Calculated properties

rhombohedral NiClBr in R3m was studied in r2SCAN, where its net magnetic moment μ equals 0.7 Bohr magnetons per atom. Within PBE, the (1 1 1) facet of awaruite (FeNi3) (6.1 Å thick layer) is found to have a net magnetic moment μ of 1.3 Bohr magnetons per atom. Within PBE, a sheet of 1T-CrTe2 in P-3m1 (3 layers) is found to have a net magnetic moment μ of 0.8 Bohr magnetons per atom. triclinic Zn2CuAs2O8 in P-1 was studied in PBEsol+U, where its net magnetic moment μ equals 0.1 Bohr magnetons per atom. A film, in (001) orientation, of Co-Fe compound CoFe (~8 Å slab cut parallel to {110} of the cubic parent structure, with Ru occupying the outermost Fe sites) was studied in r2SCAN, where its net magnetic moment μ equals 2.1 Bohr magnetons per atom. Within PBEsol, the (0 1 0) facet of orthorhombic Fe-Co compound Fe5Co in Cmmm (12.0 Å thick layer) is found to have a net magnetic moment μ of 2.4 Bohr magnetons per atom. Within PBEsol, the (1 1 0) facet of tetragonal Mn-Fe-Al compound MnFeAl2 in P4/mmm (6.1 Å thick layer) is found to have a net magnetic moment μ of 1.0 Bohr magnetons per atom. Within AM05, the (11-20) facet of trigonal Co-Al compound CoAl2 in P-3m1 (6.9 Å thick layer) is found to have a net magnetic moment μ of 0.2 Bohr magnetons per atom. Within r2SCAN, the (1 1 0) facet of orthorhombic CoNiSi2 (cobalt nickel silicide) in Pmm2 (8.6 Å thick layer) is found to have a net magnetic moment μ of 0.1 Bohr magnetons per atom. The (0 0 1) facet of monoclinic Ru-Co compound RuCo2 in C2/m (11.4 Å thick layer) was studied in PBEsol, where its net magnetic moment μ equals 1.1 Bohr magnetons per atom. Within PBE, a freestanding sheet of CdCoBr4 (cadmium cobalt bromide) is found to have a net magnetic moment μ of 0.5 Bohr magnetons per atom. The (11-20) facet of hexagonal Co-Ag compound CoAg in P-6m2 (5.4 Å thick layer) was studied in LDA, where its net magnetic moment μ equals 0.9 Bohr magnetons per atom. A film, in (111) orientation, of cobalt (t ≈ 8 Å, outermost Co atoms replaced with Pd) was studied in LDA, where its net magnetic moment μ equals 0.9 Bohr magnetons per atom. Within PBEsol, orthorhombic PbFe2S3 (lead iron sulfide) in Cmcm is found to have a net magnetic moment μ of 0.3 Bohr magnetons per atom. The (11-20) facet of rhombohedral La2FeAlO6 (lanthanum iron aluminum oxide) in R-3 (5.5 Å thick layer) was studied in PBE (remark: not the ground state), where its net magnetic moment μ equals 0.5 Bohr magnetons per atom. Within LDA, the (11-20) surface of Co2Pd in P-3m1 (5.3 Å film) is found to have a net magnetic moment μ of 1.3 Bohr magnetons per atom.